First-principles data

At the PBEsol level, AlLaAg2 [R-3m] shows an elastic modulus C13 of 61.58 GPa, an elastic modulus C33 of 60.93 GPa, an elastic modulus C44 of 31.01 GPa, a Poisson's ratio from the Hill-averaged bulk and shear moduli of 0.341, a longitudinal acoustic velocity (polycrystalline average) of 3.747 km s⁻¹ and an aggregate shear-wave velocity VS of 1.841 km s⁻¹.